formula  space group  system  theory  remark  result
Ag2InSe2S  Cc  (010) surface, 6.2 Å film  LDA  doubtful: it includes the strain energy of another functional's geometry  surface energy 0.58 J m⁻²
Sn4Ni2Pd  R-3m  (0001) surface plane, 8.9 Å thick layer  GAM  -  vacuum work function 3.79 eV
BiNiLa  F-43m  (110) surface plane, 4.7 Å thick layer  HSE06  -  calculated Eg (direct) 1.022 eV
Pt2Ge  P31m  -  LDA  -  average DOS within approximately ±0.4 eV of the Fermi level 0.255 states/eV per atom
GaCoIrSc  F-43m  -  PBEsol  -  average DOS within approximately ±0.4 eV of the Fermi level 0.358 states/eV per atom
Rh2MnZr  P4/mmm  neutral missing manganese atom (v_Mn), simulation box of 32 atoms  PBEsol  not the ground state  mean outward displacement of first-shell atoms from the defect site -0.027 Å; largest atomic shift in the host crystal 0.164 Å
Ni3CoGeSi3  Pmm2  nickel-site gold (Au_Ni) (10-fold site), site fraction 1/12  PBEsol  -  average DOS within approximately ±0.4 eV of the Fermi level 0.230 states/eV per atom
Cd3Mg2S4Te  R3m  neutral antisite cadmium on the magnesium sublattice (Cd_Mg) (next to 1 S and 3 Te), relative to the pure elements, supercell of 40 atoms  SevenNet-l3i5 (machine-learned potential)  -  formation energy 1.07 eV
InCdAg2La  P4/mmm  -  vdW-DF3-opt1  -  average DOS within approximately ±0.4 eV of the Fermi level 0.692 states/eV per atom
Sc2SbBi  P6_3/mmc  antimony-site phosphorus (P_Sb), 25% P doping  revTPSS  -  average DOS within approximately ±0.4 eV of the Fermi level 0.325 states/eV per atom
LiF2H  R-3m  (10-10) surface plane, 4.3 Å thick layer  HSE06  -  calculated Eg (direct) 7.495 eV
Rb3CsBr4F4  Amm2  -  PET-MAD-S 1.6 (machine-learned potential)  -  bulk modulus B0 22 GPa